HSE06 gives Ga_{Ge} in Ba3GeO5 (No. 215) (1 out of 4) (remark: doubtful: the run may have ended in a false, metastable or unconverged electronic or spin state) a calculated widest DOS gap near the Fermi level EF of 3.830 eV.